Calculated properties

## amorphous InGaZnO4 (cooled at 3 K/ps), O atom (bonded to 1 In and 3 Ga; to 1 In and 2 Ga without the defect; 2.40 Å from the defect) at interstitial H (charge -1; as H on metal; nearest metals Ga at 1.7 Å, Zn at 1.8 Å, Ga at 2.5 Å, In at 2.9 Å and In at 3.2 Å)
LAK on r2SCAN geometries results
remark: such values missed their lab check; a learned potential made the glass; usually not the lowest form at this charge
¹⁷O quadrupolar coupling constant C_Q: -3.58 MHz